Formula & Space group & Case & Theory & Result \\
\hline
TiSi2 & - & (001) surface slab, thickness ~8 Å, V replacing the outermost Ti atoms & DFT (PBE) & work function 4.1 eV \\
zinc-blende AlP & F-43m & (110) surface, 11.7 Å film & DFT (PBE) & ionization energy 5.7 eV \\
(11-20) Cu4Al3 surface & No. 166 & slab thickness = 5.4 Å & MACE-MPA-0 (machine-learned potential) & surface formation energy 1.1 J/m² \\
(110) rock-salt LiCl surface & No. 225 & slab thickness = 9.1 Å & RPBE & ionization energy 6.6 eV \\